C5H6O4 [No. 2] by r2SCAN+rVV10 → n(C 2p) per atom summed over filled states 2.5, VBM-referenced center of mass of the occupied C 2p partial DOS -4.33 eV, n(H 1s) per atom summed over filled states 0.6, VBM-referenced center of mass of the occupied H 1s partial DOS -5.02 eV, n(O 2p) per atom summed over filled states 4.7, VBM-referenced center of mass of the occupied O 2p partial DOS -3.38 eV
Cu2TeSe [No. 160] by DFT-r2SCAN → G 8.7 GPa, elastic modulus 25.0 GPa, Poisson's ratio ν 0.44, theoretical density 6.19 g cm⁻³, inverse volume compressibility 68.4 GPa, universal elastic anisotropy (AU) 2.6